DFT results

Formula  Space group  Case  Theory  Remark  top zone-centre optical mode [cm^-1]
LiMg7  P-6m2  +1% equibiaxial strain in (0001)  r²SCAN  without LO-TO splitting  301